Calculated properties

We ran MACE-MPA-0 (machine-learned potential) on Ti4C3N (R-3m) (-2.25% biaxial strain in the (0001) plane) and found that its strain energy is 19.76 meV atom⁻¹ and its mean in-plane stress (negative in compression) is -14.44 GPa.
We ran SevenNet-l3i5 (machine-learned potential) on Zn2SSe (P3m1) (+2% biaxial strain in the (0001) plane) and found that its strain energy is 6.407 meV atom⁻¹ and its mean in-plane stress (negative in compression) is 2.262 GPa.